First-principles data

Crystal & System & Theory & Remark & Trap energy E$_T$ − E$_V$ for the +1/-1 transition, with E$_V$ of 4H-SiC [eV] \\
\hline
V_Si near the polar-face nitrided SiO$_2$–4H-SiC interface & 3.2 Å into the 4H-SiC from interface 1, the Si face, (0001), of 4H-SiC against nitrided SiO2, at a site bonded to 4 C & r²SCAN & one site in one model; a metastable level in HSE06; the defect moves or rebonds away from this site; its rebonding leaves an atom further out short of a bond; the same calculation in HSE06 missed its lab check & 1.33 \\